Within HSE06, Cs2SiTe4Zn [I-42m] is found to have a theoretical density of 4.766 g/cm^3, an average nearest-neighbor distance of 2.823 Å, an a-axis lattice constant of 9.192 Å, a lattice constant c of 7.172 Å and a mean bond length between the Si site and its 4 nearest neighbours of 2.536 Å.
Within r²SCAN, ordered HgS0.5Te0.5 [P3m1] is found to have a theoretical density of 7.602 g/cm^3, an average nearest-neighbor distance of 2.651 Å, an a-axis lattice constant of 4.419 Å, a lattice constant c of 21.73 Å and a mean bond length between the Hg site and its 4 nearest neighbours of 2.715 Å.
the gold strontium arsenide Au4SrAs2 [R-3m] was studied in r²SCAN, where its theoretical density equals 11.53 g/cm^3, its average nearest-neighbor distance equals 2.708 Å, its a-axis lattice constant equals 4.552 Å, its lattice constant c equals 24.70 Å and its average Au-site bond length (first coordination sphere) equals 2.908 Å.
the palladium silver carbide PdAgC2 [R-3m] was studied in r²SCAN, where its theoretical density equals 7.795 g/cm^3, its average nearest-neighbor distance equals 2.094 Å, its a-axis lattice constant equals 2.953 Å, its lattice constant c equals 20.17 Å and its mean bond length between the C site and its 4 nearest neighbours equals 2.119 Å.
Al4As3B2N3 [P3m1] was studied in r²SCAN, where its theoretical density equals 3.931 g/cm^3, its average nearest-neighbor distance equals 1.930 Å, its a-axis lattice constant equals 2.958 Å, its lattice constant c equals 22.09 Å and its average B-site bond length (first coordination sphere) equals 1.705 Å.
Within r²SCAN, the silver actinium lanthanum selenide Ag2AcLaSe4 [P2/m] is found to have a theoretical density of 6.911 g/cm^3, an average nearest-neighbor distance of 2.975 Å, an a-axis lattice constant of 6.760 Å, a b of 4.462 Å, a lattice constant c of 7.737 Å and a conventional unit cell angle β of 112.5 degrees.
Within r²SCAN+D3(BJ), As5P3 [P1] is found to have a theoretical density of 4.425 g/cm^3, an average nearest-neighbor distance of 2.363 Å, an a-axis lattice constant of 5.739 Å, a b of 5.763 Å, a lattice constant c of 5.763 Å and a mean bond length at the P site for 3-fold coordination of 2.357 Å.
Within r²SCAN, intermetallic NiAg [R-3m] is found to have a theoretical density of 9.857 g/cm^3, an average nearest-neighbor distance of 2.552 Å, an a-axis lattice constant of 2.723 Å, a lattice constant c of 26.22 Å and a mean bond length between the Ag site and its 12 nearest neighbours of 2.782 Å.
Within r²SCAN, ordered GaP0.5Sb0.5 [I-42d] is found to have a theoretical density of 5.027 g/cm^3, an average nearest-neighbor distance of 2.446 Å, an a-axis lattice constant of 5.795 Å, a lattice constant c of 11.49 Å and a mean bond length between the Ga site and its 4 nearest neighbours of 2.509 Å.
the tantalum molybdenum tungsten carbide Ta2MoWC2 [P3m1] was studied in r²SCAN, where its theoretical density equals 14.04 g/cm^3, its average nearest-neighbor distance equals 2.143 Å, its a-axis lattice constant equals 3.086 Å, its lattice constant c equals 9.549 Å and its mean bond length between the Mo site and its 3 nearest neighbours equals 2.131 Å.
Within HSE06, Mg2GeTe4 [I-42m] is found to have a theoretical density of 4.240 g/cm^3, an average nearest-neighbor distance of 2.650 Å, an a-axis lattice constant of 6.615 Å, a lattice constant c of 11.31 Å and a mean bond length between the Mg site and its 4 nearest neighbours of 2.805 Å.
Within r²SCAN, Zr2TeSe [Imma] is found to have a theoretical density of 6.443 g/cm^3, an average nearest-neighbor distance of 2.810 Å, an a-axis lattice constant of 5.213 Å, a b of 5.246 Å, a lattice constant c of 14.66 Å and a mean bond length at the Se site for 6-fold coordination of 2.936 Å.
Within r²SCAN, Ga2SiO5 [Pnnm] is found to have a theoretical density of 4.416 g/cm^3, an average nearest-neighbor distance of 1.727 Å, an a-axis lattice constant of 7.982 Å, a b of 8.121 Å, a lattice constant c of 5.743 Å and a mean bond length at the Ga site for 5-fold coordination of 1.941 Å.
Within r²SCAN, intermetallic MnCo2Sn [Fm-3m] (uniaxial strain ∥ [110]: -1.5%) is found to have a theoretical density of 9.248 g/cm^3, an average nearest-neighbor distance of 2.557 Å, a minimum first-shell distance around Co of 2.556 Å, a longest Co–X distance (X = first-shell neighbor) of 2.587 Å and a strain averaged over the two transverse directions of 0.419 %.
Within r²SCAN, Hf2C [P-3m1] is found to have a theoretical density of 12.40 g/cm^3, an average nearest-neighbor distance of 2.274 Å, an a-axis lattice constant of 3.280 Å, a lattice constant c of 5.302 Å and a mean bond length between the Hf site and its 3 nearest neighbours of 2.274 Å.
Within r²SCAN, the scandium indium gallium nitride Sc2InGaN4 [P2/m] is found to have a theoretical density of 6.072 g/cm^3, an average nearest-neighbor distance of 2.224 Å, an a-axis lattice constant of 5.417 Å, a b of 3.201 Å, a lattice constant c of 5.538 Å and a conventional unit cell angle β of 109.8 degrees.
Cd3STe3Zn [P3m1] was studied in HSE06, where its theoretical density equals 5.411 g/cm^3, its average nearest-neighbor distance equals 2.689 Å, its a-axis lattice constant equals 4.443 Å, its lattice constant c equals 14.68 Å and its mean bond length between the Zn site and its 4 nearest neighbours equals 2.630 Å.
Within r²SCAN, AlAu2BSe4 [I-4] is found to have a theoretical density of 7.210 g/cm^3, an average nearest-neighbor distance of 2.257 Å, an a-axis lattice constant of 5.744 Å, a lattice constant c of 10.44 Å and a mean bond length between the Au site and its 4 nearest neighbours of 2.613 Å.
Within r²SCAN, the iron aluminum gallium germanide Fe4Al3GaGe4 [I4mm] is found to have a theoretical density of 6.521 g/cm^3, an average nearest-neighbor distance of 2.439 Å, an a-axis lattice constant of 5.577 Å, a lattice constant c of 10.88 Å, a mean bond length at the Al site for 10-fold coordination of 2.645 Å and a mean bond length at the Ga site for 10-fold coordination of 2.660 Å.
Within r²SCAN, BaSr2In4O9 [R32] is found to have a theoretical density of 6.368 g/cm^3, an average nearest-neighbor distance of 2.228 Å, an a-axis lattice constant of 5.826 Å, a lattice constant c of 24.37 Å and a mean bond length at the Sr site for 3-fold coordination of 2.560 Å.
GeMg2O5Zn2 [R3m] was studied in r²SCAN, where its theoretical density equals 4.376 g/cm^3, its average nearest-neighbor distance equals 1.985 Å, its a-axis lattice constant equals 3.238 Å, its lattice constant c equals 41.61 Å and its mean bond length between the Ge site and its 4 nearest neighbours equals 2.209 Å.
Within r²SCAN, BaCdSn2Se4 [C2/m] is found to have a theoretical density of 5.706 g/cm^3, an average nearest-neighbor distance of 2.803 Å, an a-axis lattice constant of 13.89 Å, a b of 4.350 Å, a lattice constant c of 7.916 Å and a conventional unit cell angle β of 102.3 degrees.
intermetallic CaLaAg4 [Imm2] was studied in r²SCAN, where its theoretical density equals 7.104 g/cm^3, its average nearest-neighbor distance equals 2.923 Å, its a-axis lattice constant equals 4.759 Å, its b equals 7.390 Å, its lattice constant c equals 8.114 Å and its mean bond length between the Ag site and its 10 nearest neighbours equals 3.122 Å.
the hafnium platinum sulfide HfPt4S10 [C2/m] was studied in r²SCAN+rVV10, where its theoretical density equals 7.080 g/cm^3, its average nearest-neighbor distance equals 2.404 Å, its a-axis lattice constant equals 21.07 Å, its b equals 3.562 Å, its lattice constant c equals 8.314 Å and its conventional unit cell angle β equals 105.9 degrees.
Within r²SCAN, BaS2Se2Tl2 [Cccm] is found to have a theoretical density of 5.862 g/cm^3, an average nearest-neighbor distance of 2.665 Å, an a-axis lattice constant of 6.882 Å, a b of 11.25 Å, a lattice constant c of 11.24 Å and a mean bond length between the Tl site and its 4 nearest neighbours of 2.637 Å.
AlBi2Ga3P2 [C2] was studied in HSE06, where its theoretical density equals 5.848 g/cm^3, its average nearest-neighbor distance equals 2.474 Å, its a-axis lattice constant equals 13.06 Å, its b equals 5.910 Å, its lattice constant c equals 5.907 Å and its conventional unit cell angle β equals 116.9 degrees.
BrClGeY2 [C2/m] was studied in r²SCAN+D3(BJ), where its theoretical density equals 4.392 g/cm^3, its average nearest-neighbor distance equals 2.842 Å, its a-axis lattice constant equals 20.25 Å, its b equals 4.095 Å, its lattice constant c equals 7.080 Å and its conventional unit cell angle β equals 109.6 degrees.
Within HSE06, the calcium palladium hydride CaPdH6 [R-3m] is found to have a theoretical density of 3.425 g/cm^3, an average nearest-neighbor distance of 1.729 Å, an a-axis lattice constant of 4.621 Å, a lattice constant c of 12.00 Å and a mean bond length between the Ca site and its 12 nearest neighbours of 2.556 Å.
the titanium gallium nitride Ti2Ga3N5 [Imm2] was studied in PBEsol, where its theoretical density equals 5.354 g/cm^3, its average nearest-neighbor distance equals 1.952 Å, its a-axis lattice constant equals 3.195 Å, its b equals 16.19 Å, its lattice constant c equals 4.496 Å and its mean bond length between the Ti site and its 4 nearest neighbours equals 1.982 Å.
the iridium aluminum sulfide IrAlS [Pmn21] was studied in r²SCAN, where its theoretical density equals 8.540 g/cm^3, its average nearest-neighbor distance equals 2.349 Å, its a-axis lattice constant equals 2.920 Å, its b equals 5.431 Å, its lattice constant c equals 6.162 Å and its mean bond length between the Al site and its 6 nearest neighbours equals 2.637 Å.
Within r²SCAN, Cs2HfBr6 [P-3m1] is found to have a theoretical density of 4.697 g/cm^3, an average nearest-neighbor distance of 2.889 Å, an a-axis lattice constant of 7.672 Å, a lattice constant c of 6.406 Å and a shortest Hf–X distance (X any atom) of 2.617 Å.
When SrClI (phase not stated) is measured, the density is 4.1 g/cm³ (Eu2+-doped). Within r²SCAN+rVV10, SrClI [Pnma] is found to have a theoretical density of 4.528 g/cm^3, an average nearest-neighbor distance of 3.148 Å, an a-axis lattice constant of 8.227 Å, a b of 4.716 Å, a lattice constant c of 9.451 Å and an average Sr-site bond length (first coordination sphere) of 2.996 Å.